Task: estimate the DFT-r2SCAN result for polar Pca2₁ ZrO2 containing Nd on 6.25% of cation sites together with compensating O-site vacancies on 1.56% of O sites (coherent with the (001) plane of the polar phase at -2% biaxial strain, in its own most stable orientation, one SQS supercell (Zr30Nd2O63)) (remark: not checked against measurements).
Answer: smallest of the three pseudocubic lattice parameters 4.994 angstrom, intermediate pseudo-cubic cell parameter 5.205 angstrom and longest pseudocubic axis 5.332 angstrom